Simulation summary

| Crystal | Space group | Functional | Remark | Result | experiment |
|---|---|---|---|---|---|
| InSbSiSn | R3m | r²SCAN+rVV10 | - | magnetic moment 0.00 μB per atom | - |
| CuGa2RhS5 | Cm | r²SCAN+rVV10 | - | magnetic moment 0.00 μB per atom | - |
| Rh2ZrS5 | P-3m1 | r²SCAN+rVV10 | - | magnetic moment 0.00 μB per atom | - |
| F7LaV | P21/c | r²SCAN+U+rVV10 | the magnetic order is undecided | largest atomic moment 0.78 μB; magnetisation 0.09 T; lead of parallel spins over the best other order 0.0 meV per magnetic atom | - |
| Mn2MoO6 | P-1 | HSE06 | - | computed least direct gap 2.90 eV; density 4.04 g/cm³ | - |
| GaH7RbSm | P2/c | r2SCAN | - | density 3.88 g/cm³; energy above competing phases 118 meV/atom | - |
| TeO2 | P21/c | r²SCAN+D4 | - | formation energy -0.74 eV per atom | TeO2 (P41212): formation enthalpy = -77.3 kcal/mol, or -1.12 eV/atom (298 K) |
| beryllium phosphide (Be3P2) | P42/nmc | HSE06 | - | computed least direct gap 1.41 eV | - |
| Cs2NaMo3O9F3 | R3 | HSE06 | - | computed least direct gap 4.31 eV | - |
| CuOsO3 | I4122 | r²SCANh | - | magnetic moment 0.00 μB per atom | - |
| BaGa5Ti3 | P4/mmm | r2SCAN | - | volume 20.4 Å³ per atom | - |
| AlCrPtSe4 | P-3m1 | r²SCAN+rVV10 | - | volume 21.7 Å³ per atom | - |